With r2SCAN+rVV10 shifted to the HSE06 gap, we obtain for SnPbLi2Cl8 (P-1) a direct absorption edge (α = 1 μm⁻¹) of 3.66 eV, a calculated onset energy in excess of the band gap E_g of 0.15 eV, a direct absorption edge (α = 10 μm⁻¹) of 4.93 eV, a direct-transition absorption coefficient α(589 nm) of 0.00 per μm and an ideal solar cell efficiency η (thickness L = 0.5 μm, direct absorption) of 0.6 %.
With r2SCAN+rVV10 shifted to the HSE06 gap, we obtain for C12H22Br2MgN10O6 (P-1) a direct absorption edge (α = 1 μm⁻¹) of 3.88 eV, a calculated onset energy in excess of the band gap E_g of 0.02 eV, a direct absorption edge (α = 10 μm⁻¹) of 4.14 eV, a direct-transition absorption coefficient α(589 nm) of 0.00 per μm and an ideal solar cell efficiency η (thickness L = 0.5 μm, direct absorption) of 0.1 %.
Calculations on TiZnY2O6 (R3) with r2SCAN shifted to the HSE06 gap yield a direct absorption edge (α = 1 μm⁻¹) of 5.27 eV, a calculated onset energy in excess of the band gap E_g of 0.14 eV, a direct absorption edge (α = 10 μm⁻¹) of 5.32 eV, a direct-transition absorption coefficient α(589 nm) of 0.00 per μm and an ideal solar cell efficiency η (thickness L = 0.5 μm, direct absorption) of 0.0 %.
With r2SCAN shifted to the HSE06 gap, we obtain for LiBO2 (P21/c) a direct absorption edge (α = 1 μm⁻¹) of 7.58 eV, a calculated onset energy in excess of the band gap E_g of 0.11 eV, a direct absorption edge (α = 10 μm⁻¹) of 8.65 eV, a direct-transition absorption coefficient α(589 nm) of 0.00 per μm and an ideal solar cell efficiency η (thickness L = 0.5 μm, direct absorption) of 0.0 %.